Ba2MnTe3 [Pnma] / r2SCAN+rVV10 shifted to the HSE06 gap / computed absorption onset relative to the band gap: 0.43 eV / direct absorption onset at α = 10 μm⁻¹: 2.94 eV / α_direct at λ = 589 nm: 0.00 per μm / ideal PCE at 0.5 μm absorber thickness (direct transitions only): 11.2 %
Ti4CuAu [P4/mmm] / r2SCAN meta-GGA / nearest-neighbour Ti–Cu distance: 2.69 Å / shortest Ti–Ti distance: 2.81 Å / nearest-neighbour Ti–Au distance: 2.85 Å